Calculations on Cd3AsI3 in Pm with r2SCAN+rVV10 shifted to the HSE06 gap yield a calculated absorption edge offset above Eg of 0.11 eV, a photon energy at which the direct absorption coefficient reaches 10 μm⁻¹ of 2.93 eV, an α_direct at λ = 589 nm of 2.0 per μm and an ideal solar conversion efficiency of a 0.5 micron thick PV cell without phonon-assisted absorption of 22.1 %.
With r2SCAN+rVV10, we obtain for Fr5AgSb2 in R-3m a me* of 0.16 m_0.
With r2SCAN+U, we obtain for Mn3MgCu2O8 in P4_332 a K/μ of 2.50, a longitudinal sound velocity of 7.05 km/s, a transverse elastic wave velocity vt of 3.60 km/s, a vm of 4.03 km/s, a Debye temperature θD of 554 K and a κph,min of 1.7 W m-1 K-1.
Calculations on ZnNi6Sb in P-6m2 with DFT (r2SCAN) yield a magnitude of the Sb quadrupole coupling constant of 31.8 MHz and a highest NQR transition frequency for Sb of 9.36 MHz.
With DFT (r2SCAN), we obtain for Sc4P3Te in P6_3/mmc a calculated band gap including spin-orbit coupling of 0.00 eV.
Calculations on RbV3Cl12 in P-3 with r2SCAN+U+rVV10 yield a shortest V–Cl bond length of 2.15 Å and a shortest Rb–Cl bond length of 3.34 Å.
With hybrid DFT (HSE06), we obtain for NaMn2Mo2O10H3 in C2/m a calculated energy band gap of 3.49 eV.
With DFT (r2SCAN), we obtain for Sc2Ru5ZnSi2 in P4/mbm a magnitude of the Zn quadrupole coupling constant of 3.28 MHz, a highest NQR transition frequency for Zn of 0.984 MHz, an EFG tensor eigenvalue Vzz for Si of 0.88 ×10²¹ V/m² and a quadrupole asymmetry parameter for silicon of 0.23.
Calculations on AlZn2Pd in P4/mmm with DFT (r2SCAN) yield a formation energy per atom of -0.40 eV per atom.
Calculations on AgCu3La3 in C2/m with DFT (r2SCAN) yield an EFG tensor eigenvalue Vzz for Ag of 9.26 ×10²¹ V/m² and a quadrupole asymmetry parameter for silver of 0.28.
With DFT (r2SCAN), we obtain for Cu6Pt12Ni in R-3 an on-site magnetic moment m_Ni of 0.84 μ_B.
Calculations on vanadium dioxide(M) with hybrid DFT (HSE06) yield a calculated energy band gap of 1.93 eV. Measurements on VO2 (P21/c) find a band gap of 0.7 eV (monoclinic M1, approximate, insulating phase below 68 C).
With DFT (r2SCAN), we obtain for Sn5InMg6 in Immm a density of electronic states at εF of 0.32 per eV per atom.
Calculations on Tl2Mo9S11 in R-3 with DFT (r2SCAN) yield a mass per unit volume of 5.97 g cm⁻³.
With DFT (r2SCAN), we obtain for BaYMn4P4 in P4/mmm a shortest Mn–P bond length of 2.38 Å, a shortest Y–P bond length of 3.08 Å and a shortest Ba–P bond length of 3.38 Å.
Calculations on AuCuRb2F6 in I4/mmm with DFT (r2SCAN) yield a density of states effective mass for electrons of 4.0 m_0, an effective conduction band density of states (300 K) of 2e+20 per cm³, an energy separation to the next conduction band of the same spin of 0.33 eV, a hole effective mass mp* of 1.1 m_0, a DOS effective mass m*_DOS (holes) of 1.1 m_0 and an effective valence band density of states (300 K) of 2.9e+19 per cm³.
Calculations on MnPt5Ga in P4/mmm with DFT (r2SCAN) yield a μ0M of 0.46 T and a DOS spin polarization at EF of -1 %.
Calculations on C10H12N8S2Zn in C2/c with r2SCAN + SOC yield a band gap Eg including spin-orbit coupling (r2SCAN) of 4.25 eV.
Calculations on Ag3K3P2 in R-3m with r2SCAN+rVV10 yield an electron effective mass in the ab plane of 0.23 m_0 and an electron effective mass along [001] of 1.8 m_0.
With r2SCAN shifted to the HSE06 gap, we obtain for TlCs2SbF6 in R3 a refractive index in the long-wavelength limit of 1.67, a high-frequency relative permittivity of 2.78, a n(589 nm) of 1.70, a birefringence in the long-wavelength limit of 0.021, an optical birefringence at 589 nm of 0.026 and a V-number of 30.
Calculations on CuTlAsO4 in C2/c with r2SCAN+U yield a net magnetic moment μ of 0.00 μB/atom.
Calculations on Cu9Ni4Sc11 in Cmmm with DFT (r2SCAN) yield a scandium 3d density of states at the Fermi energy per eV per scandium atom of 0.84, a nickel 3d density of states at the Fermi energy per eV per nickel atom of 0.26 and a copper 3d density of states at the Fermi energy per eV per copper atom of 0.11.
With r2SCAN+rVV10, we obtain for AuI7 in P-1 an average atomic basin volume of gold from Bader analysis of 24.9 Å^3 and an average atomic basin volume of iodine from Bader analysis of 42.6 Å^3.
Calculations on Re2Gd2Si2B in C2/m with DFT (r2SCAN) yield a N(EF) with SOC of 0.49 per eV per atom.
With DFT (r2SCAN), we obtain for AlNi2Ti5Zr2 in P4/mbm a wavelength of the dip in reflectivity of 410 nm and a R_min at the reflectivity dip of 50 %.
Calculations on GaPdRh2Sc4 in R-3m with DFT (r2SCAN) yield a density of electronic states at εF of 0.48 per eV per atom.
Calculations on Cu2Ni5SiB2 in P4/mbm with DFT (r2SCAN) yield an average atomic basin volume of nickel from Bader analysis of 10.4 Å^3, an average atomic basin volume of copper from Bader analysis of 10.6 Å^3, an average atomic basin volume of silicon from Bader analysis of 11.1 Å^3 and an average atomic basin volume of boron from Bader analysis of 7.2 Å^3.
With DFT (r2SCAN), we obtain for AgPt4 in R-3m an Ag–Ag nearest-neighbor distance of 2.77 Å and a Pt–Pt nearest-neighbor distance of 2.77 Å.
With r2SCAN+U, we obtain for Sr4Sn3VO12 in Fmmm an atomic volume of 12.9 Å³/atom.
Calculations on AlNb8 in Fmmm with DFT (r2SCAN) yield an elastic stiffness constant C11 of 243 GPa, an elastic stiffness constant C12 of 139 GPa, an elastic stiffness constant C13 of 131 GPa, an elastic stiffness constant C22 of 232 GPa, an elastic stiffness constant C23 of 138 GPa and an elastic stiffness constant C33 of 238 GPa.
With DFT (r2SCAN), we obtain for TiHf6Sb2 in P-62m an average atomic basin volume of hafnium from Bader analysis of 19.0 Å^3, an average atomic basin volume of titanium from Bader analysis of 18.6 Å^3 and an average atomic basin volume of antimony from Bader analysis of 30.6 Å^3.
Calculations on PbFePuO6 in P-31c with hybrid DFT (HSE06) yield a max abs(m) in Fe atomic spheres of 4.00 μ_B, a max abs(m) in Pu atomic spheres of 1.34 μ_B and a max abs(m) in O atomic spheres of 0.19 μ_B.